{"compound": "tetragonal Ag2PdSn", "space_group": "No. 123", "method": "mBEEF", "remark": "doubtful: the cell and its end members may not have kept one structure", "energy of mixing from Pd3Sn and Ag3Sn in the Pm-3m structure [meV/atom]": -1.290}
{"compound": "tetragonal Ag5PdSn2", "space_group": "No. 139", "method": "DFT (PBEsol)", "remark": "doubtful: the cell and its end members may not have kept one structure", "energy of mixing from Pd3Sn and Ag3Sn in the Pm-3m structure [meV/atom]": 5.614}
{"compound": "tetragonal AgPd2Sn", "space_group": "No. 123", "method": "DFT-LDA", "remark": "doubtful: the cell and its end members may not have kept one structure", "energy of mixing from Pd3Sn and Ag3Sn in the Pm-3m structure [meV/atom]": -6.180}